Q: What does r²SCAN+D3(BJ) give for Y3RhAgPdGa3 in P-6?
A: The density of electronic states g(E) within roughly 0.2 eV on either side of the Fermi level is 0.750 states/eV per atom.

Task: estimate the r2SCAN meta-GGA result for CaRhFeAsP in Imm2 (applied [010]–[001] shear of +1.5%).
Answer: density of electronic states g(E) within roughly 0.2 eV on either side of the Fermi level 0.409 states/eV per atom, total energy per atom referenced to zero strain 0.394 meV atom⁻¹ and τ 0.500 GPa

Task: estimate the LAK result for Pb2Ge3C in Cm (at 8 GPa).
Answer: density of electronic states g(E) within roughly 0.2 eV on either side of the Fermi level 0.069 states/eV per atom

Q: What does r2SCAN meta-GGA give for Ni5Si3 in Cmmm?
A: The density of electronic states g(E) within roughly 0.2 eV on either side of the Fermi level is 0.419 states/eV per atom.

Task: estimate the DFT-LDA result for In4NPSb2 in R3m.
Answer: density of electronic states g(E) within roughly 0.2 eV on either side of the Fermi level 0.162 states/eV per atom

Task: estimate the r2SCAN meta-GGA result for PtPd3Ni2Si3 in Amm2 (biaxially strained by -0.75% in the (001) plane).
Answer: density of electronic states g(E) within roughly 0.2 eV on either side of the Fermi level 0.221 states/eV per atom, total energy per atom referenced to zero strain 1.047 meV atom⁻¹ and direction-averaged in-plane stress σ_ip (positive for tension) -1.791 GPa

Q: What does r2SCAN meta-GGA give for Pt2CoNiAl6 in Pm (+4.5% biaxial strain in the (001) plane)?
A: The density of electronic states g(E) within roughly 0.2 eV on either side of the Fermi level is 0.304 states/eV per atom, the total energy per atom referenced to zero strain is 50.74 meV atom⁻¹ and the direction-averaged in-plane stress σ_ip (positive for tension) is 11.53 GPa.

Task: estimate the DFT (PBEsol) result for Cr7Ge in Pm-3.
Answer: density of electronic states g(E) within roughly 0.2 eV on either side of the Fermi level 0.947 states/eV per atom

Q: What does r²SCAN+D3(BJ) give for GaB3N3P in Imm2 (remark: doubtful: it relaxed to a cell whose proportions differ from the given one's by over 8%)?
A: The density of electronic states g(E) within roughly 0.2 eV on either side of the Fermi level is 0.254 states/eV per atom.

Q: What does DFT (PBEsol) give for ordered TaW0.5Mo0.5N2 in P3m1?
A: The density of electronic states g(E) within roughly 0.2 eV on either side of the Fermi level is 0.299 states/eV per atom.

Task: estimate the DFT (PBEsol) result for Ag3PtGa3Ge2 in P-62m (remark: doubtful).
Answer: density of electronic states g(E) within roughly 0.2 eV on either side of the Fermi level 0.310 states/eV per atom

Q: What does r2SCAN meta-GGA give for PdCo4 in C2/m?
A: The density of electronic states g(E) within roughly 0.2 eV on either side of the Fermi level is 0.794 states/eV per atom, the degree of spin polarisation around E_F is -67.49 % and the maximum local spin moment is 1.979 Bohr magnetons.

Q: What does MS2 give for BeAg2PbS4 in I-42m?
A: The density of electronic states g(E) within roughly 0.2 eV on either side of the Fermi level is 0.229 states/eV per atom.

Task: estimate the r2SCAN meta-GGA result for Ti7Te in Fm-3m (external pressure of 3 GPa).
Answer: density of electronic states g(E) within roughly 0.2 eV on either side of the Fermi level 1.252 states/eV per atom

Q: What does r2SCAN meta-GGA give for SrCd5Bi4 in P-3m1 (uniaxial strain ∥ [11-20]: +1%, transverse dimensions constant)?
A: The density of electronic states g(E) within roughly 0.2 eV on either side of the Fermi level is 0.236 states/eV per atom, the total energy per atom referenced to zero strain is 0.358 meV atom⁻¹ and the uniaxial stress (tension positive) is 0.572 GPa.

Q: What does DFT-LDA give for Ti2GaC in R3m?
A: The density of electronic states g(E) within roughly 0.2 eV on either side of the Fermi level is 0.335 states/eV per atom and the average Fermi velocity is 4.279 10⁵ m/s.